Computed values

Compound	Space group	Theory	r2SCAN electron mean free path at room temperature [nm]
Sc4TaN5	No. 87	phonons alone in r2SCAN, at 300 K	7.5
K3In4Bi4	C2/m	phonons alone in r2SCAN, at 300 K	3.7
La3Bi2Te	No. 12	phonons alone in r2SCAN, at 300 K	10.9
Ti2Pd3Pt3	No. 194	phonons alone in r2SCAN, at 300 K	45.4
CoPdAs4	No. 14	phonons alone in r2SCAN, at 300 K	3.3
Ti4Ge3Si	No. 11	phonons alone in r2SCAN, at 300 K	14.2
Sr2ZnGeSi2	No. 25	phonons alone in r2SCAN, at 300 K	5.0
Sc4Ni2In5	No. 10	phonons alone in r2SCAN, at 300 K	5.9
ZnTi4N3	No. 194	phonons alone in r2SCAN, at 300 K	2.7
HoPtIn	No. 189	phonons alone in r2SCAN, at 300 K	4.7
Li4Sn3	No. 71	phonons alone in r2SCAN, at 300 K	9.4
YScNi	No. 11	phonons alone in r2SCAN, at 300 K	1.7
NaZnGe	Imm2	phonons alone in r2SCAN, at 300 K	3.3
monoclinic V6C5	No. 12	phonons alone in r2SCAN, at 300 K	4.9
Rb2Sb3Te6	No. 12	phonons alone in r2SCAN, at 300 K	5.9
Zr6ON2	Pnnm	phonons alone in r2SCAN, at 300 K	1.8
Li6Mg3Ga	No. 11	phonons alone in r2SCAN, at 300 K	7.1
In3S4	No. 12	phonons alone in r2SCAN, at 300 K	4.7
Sr2CaSi2N2	No. 11	phonons alone in r2SCAN, at 300 K	16.0
MgPt3Ga3	No. 160	phonons alone in r2SCAN, at 300 K	13.6
Sr2CaGe2N2	No. 11	phonons alone in r2SCAN, at 300 K	15.9
pyrite-type CuSe2	-	phonons alone in r2SCAN, at 300 K	3.4
Y3Pd5	Cmcm	phonons alone in r2SCAN, at 300 K	11.5
YNiAl4	No. 63	phonons alone in r2SCAN, at 300 K	9.8
Ho4Sb3Te	Pm-3m	phonons alone in r2SCAN, at 300 K	14.5
monoclinic Nb6C5	C2/m	phonons alone in r2SCAN, at 300 K	5.6
Zr4AlN2	No. 63	phonons alone in r2SCAN, at 300 K	5.1
WMo	No. 129	phonons alone in r2SCAN, at 300 K	15.4
MgTi4N5	No. 71	phonons alone in r2SCAN, at 300 K	3.8
Tb3ReB7	No. 63	phonons alone in r2SCAN, at 300 K	3.8
AlB2-type MgB2	No. 191	phonons alone in r2SCAN, at 300 K	18.4
Hf3C2N	Immm	phonons alone in r2SCAN, at 300 K	12.8